SnSiGe2 in R3m, +0.5% biaxial strain in the (10-10) plane
functional: DFT-PBEsol
c-axis length: 40.70 angstrom
volumetric mass density: 4.862 g/cc
mean nearest-neighbour distance: 2.481 angstrom
shortest Ge–neighbor distance in the first coordination shell: 2.396 angstrom
longest Ge bond length in the first coordination shell: 2.658 angstrom
lattice strain perpendicular to the (101̄0) planes: -0.315 %

BaPbTi2O6 in P4/mmm, on the lattice of BaPbZr2O6
functional: DFT-r2SCAN
remark: doubtful
electron effective mass: 0.79 m₀

Ge3Si in P3m1, +1.5% biaxial strain in the (0001) plane, other dimensions held
functional: PBE0
computed smallest direct gap: 1.288 eV

CoAgGa in #156, ferromagnetic (101̄0) planes stacked antiferromagnetically
functional: vdW-DF-cx
average volume per atom: 14.3 Å³ per atom

cubic diamond (carbon), uniaxial strain ε = -1% along [110]
functional: DFT-r2SCAN
computed smallest direct gap: 5.696 eV
experimental value: unstrained C (diamond, Fd-3m): smallest direct gap = 7.3 eV

Cr2CN in P-6m2, -3% uniaxial strain along [0001]
functional: DFT-PBE
average volume per atom: 8.1 Å³ per atom

L12 Pt₃Al, -1.6% equibiaxial strain in (001)
functional: PET-OMat-S (machine-learned potential)
average volume per atom: 14.8 Å³ per atom

ordered InP₀.₅Sb₀.₅ in #8
functional: DFT-PBE
average DOS within approximately ±0.2 eV of the Fermi level: 0.414 states/eV per atom